DFT results

| Compound | Symmetry | Method | Remark | Formation energy [eV/atom] |
|---|---|---|---|---|
| BiSbAsPO8 | Pm | DFT (LDA) | doubtful: it includes the strain energy of another functional's geometry | -1.9 |